DFT results

Compound & Space group & Functional & Result \\
\hline
Ta$_4$CS$_5$ & C2/m, no. 12 & r2SCAN meta-GGA & electron occupation of the 5d subshell per tantalum atom 3.8; electron occupation of the 2p subshell per carbon atom 3.3; C 2p-band center vs. E$_F$ (occupied states) -5.94 eV; electron occupation of the 3p subshell per sulfur atom 4.5; S 3p-band center vs. E$_F$ (occupied states) -4.52 eV \\
Na3InV2O8 & C2/m & r2SCAN meta-GGA & electron occupation of the 5s subshell per indium atom 0.5; occupied In 5s band center relative to the valence band maximum -5.01 eV; electron occupation of the 5p subshell per indium atom 0.7; occupied In 5p band center relative to the valence band maximum -3.43 eV; electron occupation of the 3d subshell per vanadium atom 3.0; occupied V 3d band center relative to the valence band maximum -2.89 eV \\
YAg$_2$GaS$_4$ & P1, no. 1 & r2SCAN meta-GGA & electron occupation of the 3p subshell per sulfur atom 4.8; occupied S 3p band center relative to the valence band maximum -2.92 eV \\
Na$_3$Sr$_3$Bi$_2$Sb & P$\bar{6}$2m, no. 189 & r²SCAN+rVV10 & electron occupation of the 6s subshell per bismuth atom 1.8; occupied Bi 6s band center relative to the valence band maximum -9.72 eV; electron occupation of the 6p subshell per bismuth atom 4.9; occupied Bi 6p band center relative to the valence band maximum -1.14 eV; electron occupation of the 5s subshell per antimony atom 1.7; occupied Sb 5s band center relative to the valence band maximum -8.20 eV \\
La$_3$Fe$_2$Ga$_3$ & C2/m, no. 12 & r2SCAN meta-GGA & electron occupation of the 4s subshell per gallium atom 1.2; Ga 4s-band center vs. E$_F$ (occupied states) -6.22 eV; electron occupation of the 4p subshell per gallium atom 2.1; Ga 4p-band center vs. E$_F$ (occupied states) -1.82 eV \\
CoSbF$_5$ & C2/c, no. 15 & r²SCAN+U & electron occupation of the 3d subshell per cobalt atom 7.1; occupied Co 3d band center relative to the valence band maximum -2.22 eV; electron occupation of the 5s subshell per antimony atom 1.7; occupied Sb 5s band center relative to the valence band maximum -5.86 eV; electron occupation of the 5p subshell per antimony atom 1.1; occupied Sb 5p band center relative to the valence band maximum -4.72 eV \\
Y$_2$Pt$_2$In & P4/mbm, no. 127 & r2SCAN meta-GGA & electron occupation of the 4d subshell per yttrium atom 2.0; Y 4d-band center vs. E$_F$ (occupied states) -2.85 eV; electron occupation of the 5d subshell per platinum atom 9.0; Pt 5d-band center vs. E$_F$ (occupied states) -3.35 eV; electron occupation of the 5s subshell per indium atom 1.2; In 5s-band center vs. E$_F$ (occupied states) -5.74 eV \\
La$_2$Ag$_3$Zn$_4$Ga & P$\bar{4}$m2, no. 115 & r2SCAN meta-GGA & electron occupation of the 5d subshell per lanthanum atom 2.4; La 5d-band center vs. E$_F$ (occupied states) -2.03 eV; electron occupation of the 4f subshell per lanthanum atom 0.2; La 4f-band center vs. E$_F$ (occupied states) -1.50 eV; electron occupation of the 4d subshell per silver atom 9.8; Ag 4d-band center vs. E$_F$ (occupied states) -5.25 eV \\